* In5N4As (Imm2), (100) surface plane, 5.5 Å slab: r2SCAN meta-GGA theoretical electronic band gap 0.60 eV
* VWGe2Si2 (P4/mmm), (110) surface, 9.1 Å film: DFT (PBEsol) theoretical electronic band gap 0.00 eV
* rutile GeO2 (P42/mnm), (110) surface, 6.3 Å film: r2SCAN meta-GGA theoretical electronic band gap 2.62 eV [measured: bulk GeO2 (rutile, P42/mnm): optical gap 5.35 eV (direct-allowed transition)]
* WGeSi (Cmcm), (100) surface plane, 9.3 Å slab: r2SCAN+rVV10 theoretical electronic band gap 0.00 eV